Simulation summary

crystal	space group	system	functional	remark	result
HfWS5	I4mm	-	PET-MAD-S 1.6 (machine-learned potential)	without LO-TO splitting	highest-frequency Γ mode without LO–TO splitting 536 cm-1
rutile (TiO2)	-	under biaxial strain of -0.75% in the (001) plane	SevenNet-l3i5 (machine-learned potential)	-	lowest ω_opt(Γ) (< 0 if imaginary) -135.4 cm-1
orthorhombic ordered Zr0.5Ti0.5O2	Cmmm	+1.5% shear deformation between [100] and [010]	AM05+U	-	strain-induced change in total energy 0.343 meV atom⁻¹; shear stress τ 0.632 GPa
FeNiTe2	P-3m1	-	PBE	-	calculated E_gap 0.00 eV